Formula, Symmetry, Case, Theory, Remark, Result
BaTi2SnO6, Fm-3m, -, LDA, doubtful, me* 0.59 m₀
monoclinic CrHfCN, No. 8, -, PBEsol, -, ΔHf -0.86 eV/atom
monoclinic Y2GeSiO7, No. 8, -, MACE-MPA-0 (machine-learned potential), -, Hill shear modulus 50.30 GPa; E_VRH 133.3 GPa
WMo2ReSe8, -, "sheet, on the lattice of WMo2ReS8", optB86b-vdW, -, DOS near EF (about ±0.2 eV) 0.471 states/eV per atom